DFT results

| Formula | Space group | Case | Method | Formation energy from the elements [eV atom⁻¹] |
|---|---|---|---|---|
| monoclinic Ba6Pd3Au | #11 | - | r2SCAN meta-GGA | -0.52 |
| tetragonal Sc4Ag2O | #139 | spin polarisation off | r2SCAN meta-GGA | -0.98 |
| rhombohedral SrLaTe2 | #166 | - | r2SCAN meta-GGA | -1.90 |
| rhombohedral TlAgO2 | #166 | - | r2SCAN meta-GGA | -0.55 |
| orthorhombic Co2Ge | #62 | - | r2SCAN meta-GGA | 0.01 |
| orthorhombic Na2GeO3 | #36 | - | r2SCAN meta-GGA | -1.95 |
| monoclinic HgZn2Te3 | #9 | - | r²SCAN+rVV10 | -0.41 |
| Ti3TaAl2C2 | P3m1 | - | r2SCAN meta-GGA | -0.76 |